C₆H₁₀N₂O₄ [Ibam], pressurized to 6 GPa by r²SCAN+D3(BJ) -> calculated band gap 1.5 eV
PdSc₂Si₂ [C2/m], uniaxially strained by +2.4% along [001], zero transverse strain by HSE -> calculated band gap 0.0 eV
NdOI [P4/nmm] by HISS -> calculated band gap 4.8 eV
C4H5N3O2 [P1], +3% uniaxial strain along [100], other dimensions held by HSE06+D3 -> calculated band gap 3.5 eV
ordered MoSe₀.₂₅Te₁.₇₅ [P3m1], (0001) plane strained biaxially by -3.6%, remaining dimensions unchanged by DFT-LDA -> calculated band gap 0.2 eV
Ni₄Co₅WMo₂ [Pmm2] by vdW-DF-C09 -> calculated band gap 0.0 eV
magnesium acetylide [P4₂/mnm], (100)-plane biaxial strain: +1.5% by rSCAN -> calculated band gap 3.0 eV
delafossite CuYO₂ [R3̄m] by AM05 -> calculated band gap 2.7 eV; vs experiment: CuYO2 (phase not stated): optical gap = 3.5 eV
Cu2HfSSe2 [C2/m] by rSCAN -> calculated band gap 0.8 eV
GaYO₃ [Pm3̄m] by rSCAN -> calculated band gap 3.2 eV
Ta₄C₅ [I4/m], constrained to the Ta₄N₅ lattice by GGA-PBEsol -> calculated band gap 0.0 eV
Ca2Ag2GaSn3 [Cm], at 0.5 GPa by HSE12s -> calculated band gap 0.0 eV
B3 beryllium selenide, (111)-plane biaxial strain: -3% by DFT-LDA -> calculated band gap 3.3 eV; vs experiment: unstrained BeSe (F-43m): band gap = 4.2 eV
Ni₂Ce₃B₂N₃ [I4/mmm], (001) plane strained biaxially by +1%, remaining dimensions unchanged by HSE -> calculated band gap 0.0 eV
ZrSiSe₄ [I4₁/a] by MGGAC -> calculated band gap 0.6 eV
SnGd₄PTe₂ [P2/m] by GGA-PBEsol -> calculated band gap 0.0 eV